DFT results

adsorbed NH3 on amorphous Al2O3 at an OH coverage of 7.2 groups per nm² (molecularly adsorbed at 0.90 per nm²) was studied in r2SCAN+rVV10 (remark: not checked against measurements; one small patch, and a learned potential made the glass; the surface is metastable, as it has a lower form), where its adsorption energy (negative if bound) equals -1.23 eV.
SiFI3 on the Si/Ti-terminated (0001) surface of Ti5Si3 was studied in optB88-vdW//rev-vdW-DF2 (remark: the same calculation in rev-vdW-DF2 missed its lab check; some starts fell apart, so it may be short-lived), where its adsorption energy (negative if bound) equals -2.00 eV and its formation energy (against HF(g), SiH4(g), HI(g) and H2(g)) equals -5.28 eV.
Si2H6 adsorbed on bare anatase TiO2(101) (coverage 0.86 per nm², intact) was studied in r2SCAN+rVV10 (remark: not checked against measurements; at best metastable, as a reacted form is lower in r2SCAN+rVV10), where its adsorption energy (negative if bound) equals -0.58 eV.
Within RPBE-D3//r2SCAN+rVV10, SiCl4 adsorbed on bare monoclinic HfO2(-111) (coverage 0.76 per nm², intact) (remark: not checked against measurements; at best metastable, as a reacted form is lower in r2SCAN+rVV10) is found to have an adsorption energy (negative if bound) of -1.17 eV.
hexafluoroacetylacetone (enol) adsorbed on bare Rh(111) (molecularly adsorbed at 1.01 per nm²) was studied in vdW-DF2 (remark: the same calculation in r2SCAN+rVV10 missed its lab check), where its adsorption energy (negative if bound) equals -0.83 eV.
CF3 adsorbed on a bare TiSi2 (C54) (001) slab (molecularly adsorbed at 0.64 per nm²) was studied in optB88-vdW (remark: not checked against measurements; the thin slab distorts; the surface is metastable, as it has a lower form), where its adsorption energy (negative if bound) equals -2.77 eV.
Within rev-vdW-DF2//r2SCAN+rVV10, butanal adsorbed on amorphous SiO2 with 4.1 F per nm² (coverage 0.69 per nm², intact) (remark: not checked against measurements; one small patch, and a learned potential made the glass; the surface is metastable, as it has a lower form; at best metastable, as a reacted form is lower in r2SCAN+rVV10) is found to have an adsorption energy (negative if bound) of -0.58 eV.
SiMe3Cl adsorbed on diamond(100)-(2×1), with one H on each dimer atom (molecularly adsorbed at 0.99 per nm²) was studied in ωB97M-V//r2SCAN+rVV10 (remark: not checked against measurements), where its adsorption energy (negative if bound) equals -0.43 eV.
atomic I adsorbed on N/Ti-terminated TiN(100) was studied in RPBE//rev-vdW-DF2 (remark: the same calculation in rev-vdW-DF2 missed its lab check), where its adsorption energy (negative if bound) equals -2.56 eV and its formation energy (against HI(g) and H2(g)) equals -1.53 eV.
SiPh(OMe)3 adsorbed on bare RuO2(110) (molecularly adsorbed at 0.85 per nm²) was studied in rev-vdW-DF2 (remark: the same calculation in r2SCAN+rVV10 missed its lab check; at best metastable, as a reacted form is lower in r2SCAN+rVV10), where its adsorption energy (negative if bound) equals -2.33 eV.
Within HSE06-D3//r2SCAN+rVV10, Ti(NMe2)4 adsorbed on bare Si(100), with buckled dimers (p(2×2)) (molecularly adsorbed at 0.85 per nm²) (remark: the same calculation in r2SCAN+rVV10 missed its lab check; partly dissociated, with a bond stretched by over 18%) is found to have an adsorption energy (negative if bound) of -3.65 eV.
Within r2SCAN+rVV10, NH adsorbed on Ru(0001), with a quarter layer of O in hcp hollows (2×2) (coverage 0.99 per nm², intact) (remark: not checked against measurements) is found to have an adsorption energy (negative if bound) of -4.72 eV.
Within optB88-vdW//rev-vdW-DF2, CH3OH on Si-terminated CoSi2(111) (remark: the same calculation in rev-vdW-DF2 missed its lab check) is found to have an adsorption energy (negative if bound) of -0.56 eV and a formation energy (against CH4(g), H2O(g) and H2(g)) of 0.59 eV.
Within r2SCAN+rVV10, Ga(NMe2)3 adsorbed on bare amorphous InGaZnO4 (molecularly adsorbed at 0.86 per nm²) (remark: not checked against measurements; the gap nearly closes, so it's sensitive to the cell and method; one small patch, and a learned potential made the glass; counts from the monomer, though the vapour can be largely dimers; a bond of the surface opens) is found to have an adsorption energy (negative if bound) of -4.19 eV.
CO2* on the Si-terminated RhSi(011) surface (MnP structure type, axes b < a < c) was studied in rev-vdW-DF2 (remark: this method missed its lab check), where its adsorption energy (negative if bound) equals -0.76 eV and its formation energy (against H2O(g), CH4(g) and H2(g)) equals 1.22 eV.
CH4 on an otherwise clean Mo(110) surface (molecularly adsorbed at 0.89 per nm²) was studied in RPA@PBEsol//r2SCAN+rVV10 (remark: not checked against measurements), where its adsorption energy (negative if bound) equals 0.00 eV.
Within rev-vdW-DF2, SiI3CH3 on Si-terminated NbSi2(10-12) (remark: this method missed its lab check; an adsorbed state has a lower form, perhaps behind a barrier) is found to have an adsorption energy (negative if bound) of -0.78 eV and a formation energy (against CH4(g), SiH4(g), HI(g) and H2(g)) of -2.74 eV.
SiH3I adsorption on Ni-terminated δ-Ni2Si(100), axes ordered b < a < c was studied in optB88-vdW//rev-vdW-DF2 (remark: the same calculation in rev-vdW-DF2 missed its lab check), where its adsorption energy (negative if bound) equals -2.12 eV and its formation energy (against SiH4(g), HI(g) and H2(g)) equals -2.78 eV.
Within RPBE-D3//r2SCAN+rVV10, N2 over fluorinated β-Ga2O3(010) bearing F at 2.9 nm⁻² in terminal and 8.7 nm⁻² in bridging sites (molecularly adsorbed at 0.73 per nm²) (remark: not checked against measurements; the surface is metastable, as it has a lower form) is found to have an adsorption energy (negative if bound) of -0.18 eV.
MoF6 on an otherwise clean Ir(111) surface (molecularly adsorbed at 0.98 per nm²) was studied in vdW-DF2 (remark: the same calculation in r2SCAN+rVV10 missed its lab check; partly dissociated, with a bond stretched by over 18%), where its adsorption energy (negative if bound) equals -0.20 eV.
C2H4 adsorbed on amorphous Si3N4 with 4.3 NH2 and 4.3 NH per nm² (molecularly adsorbed at 0.86 per nm²) was studied in rev-vdW-DF2//r2SCAN+rVV10 (remark: not checked against measurements; one small patch, and a learned potential made the glass; the surface is metastable, as it has a lower form; at best metastable, as a reacted form is lower in r2SCAN+rVV10), where its adsorption energy (negative if bound) equals -0.30 eV.
Within RPA+rSE@PBEsol//r2SCAN+rVV10, HfCl4 precursor or reactant on a fluorinated monoclinic ZrO2(-111) surface with 18.0 fluorine atoms per nm² (molecularly adsorbed at 0.75 per nm²) (remark: not checked against measurements; the surface is metastable, as it has a lower form; a bond of the surface opens) is found to have an adsorption energy (negative if bound) of -0.94 eV.
Within HSE06-D3//r2SCAN+rVV10, atomic H adsorbed on GaAs(110), with one OH on each top Ga and one H on each top As (coverage 0.74 per nm²) (remark: not checked against measurements; the surface is metastable, as it has a lower form; at best metastable, as a reacted form is lower in r2SCAN+rVV10; a bond of the surface opens) is found to have an adsorption energy (negative if bound) of -0.56 eV and an adsorption energy (against half a free H2 molecule) of 1.71 eV.
GaMe3 adsorbed on bare bixbyite In2O3(111) (molecularly adsorbed at 0.56 per nm²) was studied in RPBE-D3//r2SCAN+rVV10 (remark: not checked against measurements; at best metastable, as a reacted form is lower in r2SCAN+rVV10), where its adsorption energy (negative if bound) equals -0.98 eV.